Simulation summary

Task: estimate the r²SCAN result for the substitutional W-F pair (both on Cu sites) in Cu in Fm-3m (108-site supercell, 2.07 Å apart, on lattice sites 2.53 Å apart, sharing 4 host neighbours).
Answer: excess relaxation volume of the pair over the two separated defects combined 0.4 Å^3, maximum host-atom displacement 0.16 Å, partial charge on tungsten from Bader analysis 0.79 e, minimum W-Cu distance 2.56 Å, W off-site displacement 0.12 Å and partial charge on fluorine from Bader analysis -0.74 e